First-principles data

Q: What does PBEsol give for Nb4CuSn in No. 97 (remark: without LO-TO splitting)?
A: The highest zone-center phonon is 294 cm-1.

Task: estimate the PBEsol result for Ta2ZnAl in Amm2 (+2% biaxial strain in the (001) plane) (remark: without LO-TO splitting).
Answer: highest zone-center phonon 366 cm-1